Calculated properties

compound; symmetry; functional; capacity for Li of the first step of oxidation [mAh/g]; capacity for Li of the first step of reduction [mAh/g]
NaLi4NbO5; #2; r2SCAN; 80; 360
LiV2O5; #31; r2SCAN+U; 142; 142